{"compound": "HfNiSi₂ (100)", "space_group": "#31", "system": "7.7 Å film", "method": "optB88-vdW", "work function [eV]": 4.34}
{"compound": "IrCoAl₂ (110)", "space_group": "#225", "system": "12.4 Å film", "method": "RPBE", "work function [eV]": 4.80}
{"compound": "BeCoNiGe (110)", "space_group": "#216", "system": "5.8 Å film", "method": "GGA-PBE", "work function [eV]": 4.92}
{"compound": "PtTe", "space_group": "R-3m", "system": "sheet, 4 layers", "method": "r2SCAN+rVV10", "work function [eV]": 4.75}
{"compound": "Pd3Zn", "space_group": "P63/mmc", "system": "(0001) surface, 6.8 Å film", "method": "GGA-PBE", "work function [eV]": 4.95}
{"compound": "NiFe", "system": "(101) film, about 10 Å thick ({111} on the underlying cubic axes)", "method": "r2SCAN meta-GGA", "work function [eV]": 4.93}
{"compound": "Zr₂SiGe (010)", "space_group": "#11", "system": "5.8 Å film", "method": "r2SCAN meta-GGA", "work function [eV]": 3.75}
{"compound": "C", "system": "N substituting for C in a sheet, 1 in 54", "method": "r2SCAN+D3(BJ)", "remark": "doubtful", "work function [eV]": 3.84}
{"compound": "B2 BeNi (110)", "system": "5.5 Å film", "method": "GGA-PBEsol", "work function [eV]": 5.15}
{"compound": "PbS", "system": "(001) film, about 15 Å thick, with Zn for the outermost Pb", "method": "GGA-PBE", "work function [eV]": 5.37}
{"compound": "CrFeB₂ (010)", "space_group": "#26", "system": "4.1 Å film", "method": "GGA-PBEsol", "remark": "doubtful", "work function [eV]": 4.68}
{"compound": "TaWN₂ (112̄0)", "space_group": "#156", "system": "9.1 Å film", "method": "GGA-PBEsol", "work function [eV]": 4.25}
{"compound": "In", "space_group": "I4/mmm", "system": "(001) surface, 20.2 Å film", "method": "GGA-PBEsol", "work function [eV]": 4.06, "experimental value": "In (tetragonal, I4/mmm): work function 4.12 eV"}
{"compound": "Ca3GaAl2Sb", "space_group": "Imm2", "system": "(100) surface, 8.6 Å film", "method": "GGA-PBE", "work function [eV]": 3.54}
{"compound": "Co2GeSi", "space_group": "P21", "system": "(001) surface, 9.0 Å film", "method": "r2SCAN meta-GGA", "work function [eV]": 4.57}
{"compound": "NiPt (112̄0)", "space_group": "#166", "system": "5.4 Å film", "method": "GGA-PBE", "work function [eV]": 5.01}
{"compound": "TiTaC₂ (101̄0)", "space_group": "#166", "system": "5.4 Å film", "method": "DFT-LDA", "work function [eV]": 4.14}
{"compound": "Li₂ZnGe (110)", "space_group": "#216", "system": "8.6 Å film", "method": "DFT-LDA", "remark": "doubtful", "work function [eV]": 3.23}
{"compound": "Hf2Ta3", "space_group": "C2/m", "system": "(100) surface, 13.8 Å film", "method": "GGA-PBEsol", "work function [eV]": 3.42}
{"compound": "HfTa2C3", "space_group": "P-3m1", "system": "(10-10) surface, 8.3 Å film", "method": "GGA-PBEsol", "work function [eV]": 4.54}
{"compound": "SnCuS₂", "space_group": "#99", "system": "isolated sheet, 3 layers", "method": "DFT-LDA", "remark": "doubtful", "work function [eV]": 4.44}
{"compound": "antifluorite diiridium phosphide (111)", "system": "12.9 Å film", "method": "RPBE", "work function [eV]": 4.18}
{"compound": "hafnium disulphide", "system": "I substitutional on S (I(S)) in a sheet, 1 in 24", "method": "GGA-PBEsol", "remark": "doubtful", "work function [eV]": 5.00}
{"compound": "titanium(IV) sulfide", "system": "isolated sheet", "method": "GGA-PBE", "remark": "doubtful", "work function [eV]": 5.68}